Ra2AuInO4 in P4/mmm, No. 123, biaxially strained by +1.5% in the (110) plane; r2SCAN; calculated band gap Eg 1.63 eV
Ta5NbC4 in P4/m, No. 83, at 6 GPa; CHGNet 0.3.0 (machine-learned potential) (remark: without LO-TO splitting); top zone-centre optical mode 555 cm-1
BaTiP2 in C2/m, No. 12; HSEsol+SOC; volume 21.9 Å3/atom
HfTeSe2S2 in P-1; LDA (remark: doubtful: it includes the strain energy of another functional's geometry); energy of mixing ΔE_mix (reference states: HfTeSe4 and HfTeS4, both in space group C2/m) 3.689 meV atom⁻¹
Ga3AlSb4 in P-43m, No. 215, at 4 GPa; r2SCAN (remark: doubtful: the differences between the cells may be largely numerical noise or rounding); wavenumber of the lowest-lying optical phonon at the Brillouin zone centre (negative if imaginary) 46.51 cm-1
Hf2Sn3S10 in P-3m1, No. 164, [11-20], [0001] shear strain component = +1.8%; r2SCAN+D3(BJ); mean nearest-neighbor separation 2.555 angstrom; min. Sn–1NN distance 2.563 angstrom; distance from Sn to its farthest first-shell neighbor 2.568 angstrom
B3As2Sb in I-4m2, No. 119, biaxially strained by -1% in the (001) plane; OFR2; volume 14.9 Å3/atom
InAl3N2As2 in P3m1; r2SCAN-L; volume 17.5 Å3/atom